Calculated properties

Compound & Case & Theory & Remark & Energy change on moving the solute from a substitutional site in bulk Al$_{3}$Sc to the segregation site [eV] \\
\hline
Co substituting for Sc at the Σ3 (112)[1-10] symmetric tilt grain boundary in L12 Al3Sc & substituting for Sc 0.4 Å from the boundary plane, one solute atom per 1.64 nm² & r2SCAN meta-GGA & not checked against measurements; the solute relaxes over 1 Å off that site & -0.76 \\